Computed values

According to r2SCAN, the (20-1) face of Ti5S8 in #12 (terminated by half a plane of Ti, with 4 S beneath) has an electron work function of 4.0 eV.